Calculated properties

[a mean-field microkinetic model on r2SCAN+rVV10//rev-vdW-DF2 (worse than guessing on published processes)] thermal ALD of Rh on Rh(111) using RhCl3 and CH3OH, doses: 10 Pa for 2 s then 100 Pa for 10 s, with 5 s purges (remark: this model missed its lab check; the slab's lower magnetic state isn't used; no growth of Rh; that may be false, as this functional puts deposition too far uphill): net Rh loading per cycle at T = 100 °C = 0.00 atoms/nm², net Rh loading per cycle at T = 200 °C = 0.00 atoms/nm²